Calculations on thermal ALD of Ti5Si3 on Si/Ti-terminated Ti5Si3(0001) from TiCpCl3, then Si2Cl6, then H2 (doses: 10 Pa for 2 s then 100 Pa for 10 s then 100 Pa for 10 s, with 5 s purges) with a mean-field microkinetic model on rev-vdW-DF2 (worse than guessing on published processes) (remark: this model missed its lab check; the model has no sink for the precursor's carbon, so any that stays limits growth; some by-products' volatility is assumed; no growth of Ti5Si3, with solid TiCl3 favoured; that may be false, as this functional puts deposition too far uphill; not yet steady) yield a net Si growth per cycle (100 °C) of 0.00 atoms/nm² and a net Ti growth per cycle (100 °C) of 0.00 atoms/nm².